DFT results

According to r2SCAN+U, Fe3Pb8F24 [P-1, #2] has a bandgap pressure coefficient αP of -17.7 meV/GPa, a calculated volume deformation potential of the band gap aV of 0.87 eV, a log-log slope of magnetic moment versus volume of 0.03 and a hydrostatic bulk modulus of 48.8 GPa.
At the r2SCAN level, InTe2O5F [C2221] shows a bandgap pressure coefficient αP of -4.3 meV/GPa, a calculated volume deformation potential of the band gap aV of 0.18 eV, a calculated volume deformation potential of the minimum direct band gap of -0.27 eV and a hydrostatic bulk modulus of 40.9 GPa.